ordered SnS$_{1.75}$Se$_{0.25}$ in R3m, -1.6% biaxial strain in the (10-10) plane by HSE06@PBE => calculated lowest direct bandgap 1.512 eV
wurtzite AlSb, +4.5% shear strain between [11-20] and [0001] by PBE => calculated lowest direct bandgap 0.859 eV [experimental value: unstrained AlSb (zincblende, F-43m): smallest direct gap 2.22 eV (298 K, electroreflectance)]
NbTa$_{2}$AsO$_{10}$ in Amm2 by HSE06@PBE => calculated lowest direct bandgap 5.063 eV
ZnO in F$\bar{4}$3m, -1.5% biaxial strain in the (111) plane by GW (G₀W₀@PBE) => calculated lowest direct bandgap 1.704 eV [experimental value: unstrained ZnO (zinc blende, F-43m): band gap 3.27 eV]
Ba2AlTaO6 in P4/mmm by HSE06@PBE => calculated lowest direct bandgap 3.162 eV
GeSc2SeTe3 in Imm2, -0.8% uniaxial strain along [010] by PBE (remark: doubtful: the gap is so narrow that the bands may be crossed or inverted) => calculated lowest direct bandgap 0.236 eV
3R-WS$_{2}$ in R3m by GW (G₀W₀@PBE) => calculated lowest direct bandgap 2.406 eV [experimental value: smallest direct gap 2.06 eV (3R, 77 K, A exciton transition energy, exciton binding not added)]
Mo$_{2}$WSi$_{6}$ in C222 by r2SCAN (remark: doubtful: the gap is so narrow that the bands may be crossed or inverted) => calculated lowest direct bandgap 0.687 eV
Li$_{2}$NaF$_{3}$ in Immm, at 4.5 GPa by PBEsol => calculated lowest direct bandgap 7.827 eV
Mo$_{2}$WS$_{4}$Se$_{2}$ in P3m1, +1.5% uniaxial strain along [1-100] by PBE0@PBE => calculated lowest direct bandgap 2.225 eV
ordered Ge$_{0.5}$Sn$_{0.5}$SSe, free-standing 2D crystal by r2SCAN => calculated lowest direct bandgap 0.692 eV
BiPO$_{4}$ in Cmcm, at 3 GPa by HSE06@PBE => calculated lowest direct bandgap 5.628 eV
Na2GeO3 in Cmc21 by vdW-DF-cx => calculated lowest direct bandgap 3.531 eV
ilmenite-type LiAsO$_{3}$ by HSE06@PBE => calculated lowest direct bandgap 6.011 eV
Mg4GeSnO8 in P3m1 by r2SCAN => calculated lowest direct bandgap 3.307 eV
MgSrF$_{4}$ in Cmc2$_{1}$ by PBE0@PBE => calculated lowest direct bandgap 9.706 eV
PtSnSe$_{4}$, free-standing 2D crystal by PBE => calculated lowest direct bandgap 1.323 eV
Bi$_{2}$O$_{2}$S in R$\bar{3}$m, on the lattice of Bi2O2Se by PBE+D3(BJ) => calculated lowest direct bandgap 1.698 eV
1T-HfS$_{2}$ by rev-vdW-DF2 => calculated lowest direct bandgap 1.831 eV
InSe in R3m, -0.75% biaxial strain in the (0001) plane by PBE+D3(BJ) => calculated lowest direct bandgap 0.447 eV [experimental value: unstrained InSe (rhombohedral, R3m): smallest direct gap 1.35 eV]
InS in P$\bar{6}$m2, on the lattice of InSe by PBE0 => calculated lowest direct bandgap 1.713 eV [experimental value: unstrained InS (β, orthorhombic): smallest direct gap 2.58 eV]
HfTi3O8 in Cm by HSE06 => calculated lowest direct bandgap 4.193 eV
ordered Mg$_{0.5}$Zn$_{0.5}$Te in P3m1, +1% biaxial strain in the (0001) plane by WC => calculated lowest direct bandgap 1.054 eV
CdSe, sheet by HSE06 => calculated lowest direct bandgap 2.186 eV
InLiCs$_{2}$Br$_{6}$ in Fm$\bar{3}$m by PBEsol => calculated lowest direct bandgap 1.482 eV
ZnHg$_{2}$Te$_{3}$ in C2, +1% biaxial strain in the (001) plane by PBE => calculated lowest direct bandgap 0.871 eV
SnTiPb$_{2}$O$_{6}$ in P4/mmm, on the lattice of Ba2TiSnO6 by PBE => calculated lowest direct bandgap 1.869 eV
wurtzite AlAs in P6$_{3}$mc, +1% biaxial strain in the (0001) plane by revPBE+D3(BJ) => calculated lowest direct bandgap 1.769 eV [experimental value: unstrained AlAs (phase not stated): smallest direct gap 3.13 eV (4 K)]
orthorhombic TiBaO$_{3}$ by GW (G₀W₀@LDA) => calculated lowest direct bandgap 4.399 eV [experimental value: TiBaO3 (P4mm): smallest direct gap 3.05 eV (298 K, optical absorption)]
ZrAl$_{2}$SrO$_{6}$ in R32 by PBEsol => calculated lowest direct bandgap 3.600 eV
Ti$_{2}$PbBaO$_{6}$ in Amm2 by HSE06 => calculated lowest direct bandgap 4.106 eV
ZrSiO$_{4}$ in P$\bar{3}$m1 by optB88-vdW => calculated lowest direct bandgap 3.886 eV